ZrRhCuSn (F-43m, cubic) was studied in HSE06, where its computed smallest direct band-gap energy E_g,dir equals 1.54 eV.